First-principles data

HSE06+BSE predicts that rhombohedral NbLu₂LiO₆ (R3, #146) (remark: doubtful) has a binding energy E_bind of the lowest momentum-direct exciton of 1.149 eV, a lowest dipole-allowed exciton energy of 4.633 eV and a n at 589 nm including e–h interaction of 2.123.
HSE06+BSE predicts that trigonal lanthanum yttrium oxide (P3m1, #156) (biaxially strained by -2.25% in the (0001) plane) (remark: doubtful) has a binding energy E_bind of the lowest momentum-direct exciton of 0.682 eV, a lowest dipole-allowed exciton energy of 5.336 eV and a n at 589 nm including e–h interaction of 2.192.
HSE06+BSE predicts that monoclinic carbon dioxide (Cc, #9) has a binding energy E_bind of the lowest momentum-direct exciton of 1.648 eV, a lowest dipole-allowed exciton energy of 8.031 eV and a n at 589 nm including e–h interaction of 1.792. As measured, CO2 (solid, Pa-3) has a refractive index of 1.41 (at 589 nm).
HSE06+BSE predicts that hexagonal SrHSI (P6₃mc, #186) has a binding energy E_bind of the lowest momentum-direct exciton of 0.690 eV and a n at 589 nm including e–h interaction of 2.097.